First-principles data

DFT-HSE06 predicts that Ba3SSe2 (No. 15) (remark: doubtful: it includes the strain energy of another functional's geometry) has a heat of formation of -2.29 eV/atom.

WC predicts that LuSc3C2F4 (Cm) (remark: doubtful: it includes the strain energy of another functional's geometry) has a heat of formation of -2.54 eV/atom.